DFT results

| compound | space group | case | theory | remark | result |
|---|---|---|---|---|---|
| PtCu3Al4 | Im-3m | - | DFT-r2SCAN | - | R(589 nm) 65.22 %; RI at 589 nm 3.341; extinction coefficient at 589 nm 4.424; extinction coefficient at 193 nm 1.937 |
| monoclinic La2Zn2SiGe | C2/m | - | DFT (LDA) | - | electronic density of states near the Fermi level (within about 0.4 eV) 0.581 states/eV per atom |
| trigonal NbMo3Fe8 | P3m1 | Ni dopant on a Fe site (NiFe) (site 4 of 4), 1 in 24 | DFT-r2SCAN | - | electronic density of states near the Fermi level (within about 0.4 eV) 0.806 states/eV per atom; spin polarization near E_F -1.35 %; net spin magnetisation per cell 61.69 μ_B; maximum site-projected spin moment 2.795 μ_B |
| tetragonal NiAl2O4 | I41/amd | Te dopant on an Al site (TeAl), 1 in 8 | DFT-HSE06 | - | net spin magnetisation per cell 7 μ_B; maximum site-projected spin moment 1.692 μ_B |
| triclinic VPO4F | P-1 | neutral P monovacancy (v_P), 28-atom cell, from the pure elements | DFT-HSE06 | doubtful: it includes the strain energy of another functional's geometry | formation energy 10.17 eV |
| rhombohedral BaZn2Al | R-3m | (11-20) surface, 8.8 Å film | DFT-PBEsol | - | γ_surf 0.74 J m⁻² |
| Zr2Ti2CrN5 | I4/mmm | - | MACE-MPA-0 (machine-learned potential) | - | G_VRH 118.0 GPa; E_Hill 305.9 GPa; single-crystal elastic constant C11 418.0 GPa; single-crystal elastic constant C12 208.7 GPa; single-crystal elastic constant C13 138.0 GPa; single-crystal elastic constant C33 451.5 GPa |
| Rh2Ni5Al7 | P2/m | neutral Al vacancy (site 2 of 4), 28-atom cell | DFT-r2SCAN | - | average outward breathing displacement of the defect's nearest neighbours -0.015 Å; largest host-atom relaxation distance 0.074 Å |